Formula; Symmetry; Case; Functional; Nearest Cl–Hf separation [Å]; Distance from Cl to the nearest ideal Hf lattice site [Å]; Site-to-site distance d for the Cl jump [Å]
hexagonal Hf; P63/mmc, No. 194; migration of the chlorine interstitial, rate-limiting transition state for 3D diffusion, Cl adjacent to 6 Hf; DFT-r2SCAN; 2.31; 1.64; 1.95